DFT results

Q: What does DFT-r2SCAN give for rhombohedral La2RuZn3 in R-3m?
A: The E_form is -0.29 eV per atom.